When the reaction O-SiH(NMe2)2* → O-SiH(NMeCH2)* + HNMe2 (hydrogen transfer between ligands; following O-H* + SiH(NMe2)3 → O-SiH(NMe2)2* + HNMe2; the grafted Si is bonded to one O of the surface) on amorphous SiO2 with 4.1 OH per nm² (1.45 nm² cell) is calculated with r²SCAN+rVV10 (remark: one patch of a glass that a learned potential made), the change in activation barrier due to zero-point energy is -0.14 eV.
When the etch step (*Si)2(*SiF)Si• + CF4(g) → (*Si)2(*SiF)SiF + CF3(g) (the dangling bond taking F from CF4) on Si(100)-(2×1), with one F on each dimer atom (1.18 nm² cell) is calculated with r²SCAN+rVV10, the zero-point energy correction to the activation barrier, relative to the adsorbed state is -0.06 eV, the difference in zero-point vibrational energy between the transition state and the separated reactants is -0.05 eV, the zero-point energy change upon adsorption prior to reaction is 0.02 eV and the ZPE(separated products) − ZPE(separated reactants) is -0.05 eV.
When the reaction H2O(g) → OH* + H* (dissociative adsorption) at the two atoms of one dimer (bare Ge and bare Ge) on otherwise H-covered Si(001)-2×1 (2.36 nm² cell) is calculated with r²SCAN+rVV10, the ΔZPE‡ (transition state minus adsorbed state) is -0.16 eV, the change in the transition-state energy on including ZPE, versus separated reactants is -0.07 eV, the ZPE shift of the initial-state adsorption energy (before reaction) is 0.09 eV and the zero-point vibrational contribution to the energy of reaction, with the separated reactants as the zero of energy and the product as the final state is -0.01 eV.
We ran r²SCAN+rVV10 on the reaction SiH3* + H* → SiH2* + H2(g) (elimination from an adsorbed fragment; the group's H leaves with the other site's H, and its Si atom bonds to that site) at an atom of a step's edge and a top atom bonded to it (Si-SiH3 and C-H) on otherwise H-passivated 4H-SiC(000-1) surface with bilayer-high steps (periodic surface cell, 2.62 nm²) and found that its change in activation barrier due to zero-point energy is -0.14 eV and its change in the reaction energy on including ZPE, with the products fully separated is -0.22 eV.